| Crystal | Case | Functional | Remark | ΔE_f of the most stable configuration among the sites, q = +2 [eV] | ΔE_f of the most stable configuration among the sites, q = 0 [eV] |
|---|---|---|---|---|---|
| vacant O site in low-density amorphous InGaZnO4 (mass density 4.75 g/cm³) | 168-atom supercell, sample 5, E_F at the CBM, referenced to ½O2 | HSE06 (relaxed in HSE06) | a learned potential made the glass; not checked against measurements | 3.14 | 2.58 |